Simulation summary

crystal  symmetry  method  result
tetragonal Zn<sub>5</sub>Ir<sub>2</sub>Rh  I4/mmm  r2SCAN meta-GGA  shear modulus 75.2 GPa; Young's modulus 200 GPa; Poisson ratio 0.33; density 12.5 g/cm³; hydrostatic bulk modulus 194 GPa; universal anisotropy index 1.8
BaCoIrGe2  I-4m2  r2SCAN meta-GGA  bulk modulus 69 GPa
NaRh2O4  Pnma  HSE06 hybrid DFT  calculated band gap 0.17 eV
tetragonal BiCoLa<sub>3</sub>  I4/mcm  r2SCAN+rVV10  unscreened plasma energy of free electrons 2.60 eV; least unscreened plasma energy over polarisations 2.53 eV; lowest plasmon 9.66 eV; sunlight absorbed by an opaque piece 49 %; daylight through a 10 nm film 29 %; width of hyperbolic range 0.00 eV
triclinic C<sub>17</sub>H<sub>15</sub>BrO  P-1  r2SCAN+rVV10  electrons per atom (filled shells, Br 4p) 5.0; band centre from the valence band top (filled shells, Br 4p) -2.87 eV
CoTaNbO6  P42nm  r2SCAN+U  hole mass (in the ab plane) 4.3 m_e; hole mass (along c) 11 m_e
monoclinic Rb<sub>2</sub>SiTe<sub>3</sub>  C2/m  r2SCAN+rVV10  formation energy -0.79 eV per atom
monoclinic Zr<sub>3</sub>CrIn<sub>3</sub>S<sub>8</sub>  P2<sub>1</sub>/m  r2SCAN meta-GGA  largest spin moment within a sphere 2.73 μB
BaAu2SnSe4  C2221  r2SCAN+rVV10  energy above hull 0.0 meV/atom; cohesive energy 3.84 eV/atom; density 7.12 g/cm³; formation energy with spin-orbit coupling -0.814 eV/atom
rhombohedral Zn<sub>8</sub>NbZr<sub>2</sub>Hf  R3m  r2SCAN meta-GGA  field gradient Vzz (Hf) 4.84 ×10²¹ V/m²; field gradient's asymmetry (Hf) 0.00; quadrupole coupling size (Hf) 394 MHz; highest NQR line (Hf) 84.5 MHz; field gradient Vzz (Nb) 4.31 ×10²¹ V/m²; field gradient's asymmetry (Nb) 0.00
orthorhombic CuCa<sub>2</sub>Ba  Cmcm  r2SCAN meta-GGA  width of hyperbolic range 0.00 eV; mean interband ε2 from 800 to 2500 nm 33
La2ScHfP4  P2/m  r2SCAN meta-GGA  elastic constant (C11) 170 GPa; elastic constant (C12) 50.1 GPa; elastic constant (C13) 67.5 GPa; elastic constant (C22) 171 GPa; elastic constant (C23) 67.8 GPa; elastic constant (C33) 170 GPa
monoclinic CuRbTeBr<sub>6</sub>  C2  r2SCAN+rVV10  formation energy -0.71 eV per atom
tetragonal Sc<sub>2</sub>BaAs<sub>2</sub>  I4/mmm  r2SCAN+rVV10  magnetic moment 0.00 μB per atom
tetragonal Cu<sub>2</sub>BiGdO<sub>2</sub>S<sub>2</sub>  P4mm  r2SCAN meta-GGA  quadrupole coupling size (Bi) 174 MHz; highest NQR line (Bi) 29.1 MHz; field gradient Vzz (Cu) -1.22 ×10²¹ V/m²; field gradient's asymmetry (Cu) 0.67; quadrupole coupling size (Cu) 6.47 MHz; highest NQR line (Cu) 3.47 MHz
tetragonal NpBaKO<sub>4</sub>  I4mm  r2SCAN+U  sizes of spin moments (with spin-orbit coupling, Np) 1.63 μB